Simulation summary

Formula, Space group, Case, Method, Remark, Result
SnGeSi, P-3m1, -, HSEsol, doubtful, calculated minimum vertical band gap 0.220 eV
TaTiVN3, P3, -, hybrid DFT (HSE06), -, calculated band-gap energy 0.00 eV
Ru2PdAl2, Fmm2, -, DFT (r2SCAN), -, electronic density of states near the Fermi level (within about 0.4 eV) 0.897 states/eV per atom; maximum phonon frequency at Γ (simulation cell) 367.5 cm^-1
RbGaBr3, C2/m, -, r2SCAN+D3(BJ)-ATM, -, reciprocal of the direction-averaged inverse hole effective mass 1.981 m₀
NiAuSn4, P4/mmm, -, optB88-vdW, -, electronic density of states near the Fermi level (within about 0.4 eV) 0.475 states/eV per atom
Na3AuTe2, R-3c, -, r2SCAN+D4, -, conduction-band effective mass 0.32 m₀
Na2ZnGeSeS3, Cm, keeping the Na2ZnSnSeS3 lattice, B1WC, -, calculated minimum vertical band gap 2.218 eV
Sc2ZrIn, Pmmm, -, hybrid DFT (HSE06), doubtful: it includes the strain energy of another functional's geometry, heat of formation -0.21 eV atom⁻¹
Nb3S2, I4/mmm, -, rev-vdW-DF2, -, electronic density of states near the Fermi level (within about 0.4 eV) 0.558 states/eV per atom
CuSn4, Ccce, "+2% uniaxial strain along [010], other dimensions held", HISS, -, electronic density of states near the Fermi level (within about 0.2 eV) 0.368 states/eV per atom; tension-positive uniaxial stress 2.151 GPa
In4GaP5, I-4, -4.5% uniaxial strain along [100], MACE-MPA-0 (machine-learned potential), without LO-TO splitting, maximum zone-center phonon frequency (no LO-TO splitting) 332 cm^-1
HgZn3Se2Te2, Pm, -, AM05, doubtful: the gap is so narrow that the bands may be inverted, reciprocal of the direction-averaged inverse hole effective mass 0.092 m₀
WAlO4, Cmmm, -1% biaxial strain in the (001) plane, hybrid DFT (HSE06), -, lowest zone-centre optic mode frequency (negative when imaginary) 156.2 cm^-1
La4ZnIn, P4/mmm, -, DFT-PBEsol, -, heat of formation -0.23 eV atom⁻¹
RuIr2Ag, P3m1, -, PBEsol+SOC, -, electronic density of states near the Fermi level (within about 0.2 eV) 1.161 states/eV per atom
Mo2TaVC4, R-3m, -, DFT (r2SCAN), -, heat of formation -0.27 eV atom⁻¹